## Ga6PAs5 (space group C2, monoclinic)
PBEsol+D3(BJ) results
mean electron effective mass: 0.04 electron masses

## Nb3Al5 (space group P4/mmm, tetragonal), Ga_Al center (next to 6 Al and 6 Nb), site fraction 1/20
PBEsol results
density of states within about 0.4 eV of the Fermi level: 0.451 states/eV per atom